{"formula": "gas-phase abstraction Rh(acac)(cod) + OH → Rh(CH3C(O)CHC(CH2)O)(cod) + H2O", "case": "acac: acetylacetonate, cod: 1,5-cyclooctadiene", "xc": "ωB97M-V//ωB97X-D3(BJ)", "remark": "this method missed its lab check on transition metals' reaction enthalpies", "heat of reaction ΔH at 298 K [kJ/mol]": -94.0, "ΔrG(100 °C, 1 bar) [kJ/mol]": -97.1, "ΔrG(200 °C, 1 bar) [kJ/mol]": -98.3, "ΔrG(300 °C, 1 bar) [kJ/mol]": -99.6, "ΔrG(400 °C, 1 bar) [kJ/mol]": -101.0}
{"formula": "gas-phase ligand exchange Ni(CH2CHCH2)Cp + AlH3 → NiH(CH2CHCH2) + AlH2Cp", "xc": "PW6B95-D3(BJ)//ωB97X-D3(BJ)", "remark": "not checked against measurements", "heat of reaction ΔH at 298 K [kJ/mol]": 108.7}